r²SCAN+rVV10 run on hydrogen-covered GaN(000-1), reaction GaCl(g) + H* → GaHCl* (insertion in a surface bond) at a surface N atom, H adatoms at 0.75 per surface atom, 1.05 nm² cell finished: Ga-N internuclear distance across the new bond in the optimized product structure = 2.03 Å, Ga-H internuclear distance across the new bond in the optimized product structure = 1.55 Å